Calculated properties

| crystal | symmetry | system | method | remark | surface energy γ [J m⁻²] |
|---|---|---|---|---|---|
| Pb6S5(021) slab | C2/m | - | r2SCAN+rVV10 | - | 0.4 |
| TaLaN3(100) slab | C2/m | - | DFT-r2SCAN | may be polar | 0.9 |
| La2BaO4(100) slab | Fd-3m | - | DFT-r2SCAN | may be polar | 1.0 |
| AuMgLi4(10-10) slab | P3m1 | - | DFT-r2SCAN | - | 0.6 |
| GaCo3Mn2(010) slab | Cmmm | - | DFT-r2SCAN | - | 1.9 |
| Nb2PdO6(100) slab | C2/c | - | r2SCAN+U | perhaps lowered by a distortion | 0.6 |
| ordered CaSiSb1.5P0.5(111) slab | C2 | - | DFT-r2SCAN | - | 0.6 |
| ZnAg2GeS4(001) slab | I-42m | - | r2SCAN+rVV10 | may be polar | 1.3 |
| SnS2O6F2(101) slab | P2_1/c | - | r2SCAN+rVV10 | - | 0.3 |
| heazlewoodite-type Ni3Se2(11-23) slab | - | non-spin-polarized | DFT-r2SCAN | - | 0.8 |
| In2Se3(100) slab | Cc | - | r2SCAN+rVV10 | perhaps lowered by a distortion | 0.5 |
| LaMoO4 | P21/c | (021) surface | DFT-r2SCAN | may be polar | 0.8 |
| Cu4NiHo(10-10) slab | P-6m2 | non-spin-polarized | DFT-PBEsol | - | 1.6 |
| Au4MgSc3(0001) slab | R-3m | - | r2SCAN+rVV10 | - | 1.4 |
| ZnAgLaAs2(11-20) slab | P3m1 | - | r2SCAN+rVV10 | - | 0.9 |
| double perovskite CaBa2TeO6(100) slab | - | - | DFT-r2SCAN | - | 1.2 |